First-principles data

We ran r2SCAN + T-matrix and Boltzmann transport on the Ga_C defect in 4H-SiC (P6₃mc) (polytype 4H, h-type C site, defect charge +1, unpaired electrons: 2, carrier scattering omitted, 1E20 defects/cm3, temperature 300 K, relaxation-time approx.) (remark: this method missed its lab check on dopants that give free carriers; the defect's scattering is probably a little low; leaves out scattering by the defect's spin or reorientation) and found that its ν at 50% cumulative κ_L is 2.1 THz and its phonon mean free path Λ corresponding to a normalized cumulative thermal conductivity of 50% is 1500 nm.